DFT results

DFT-HSE06 predicts that an O vacancy near the interface of amorphous Al2O3 on amorphous SiO2 (0.6 Å into the amorphous Al2O3 from interface 1) (remark: one site in one model; a metastable level; this method missed its lab check) has a defect level (+1/0) above E_V of a-Al2O3 of 2.03 eV.
DFT-HSE06 gives V_O near the a-Al2O3/a-InGa3Zn2O8 interface (4.0 Å into the amorphous Al2O3 from interface 2, at a site bonded to 3 Al) (remark: one site in one model; one charge is only metastable; the defect moves or rebonds away from this site; a lower structure may be missing; this method missed its lab check) a defect level (+2/0) above E_V of a-Al2O3 of 4.02 eV and a CTL (+2/0) depth below the a-Al2O3 CBM of 1.42 eV.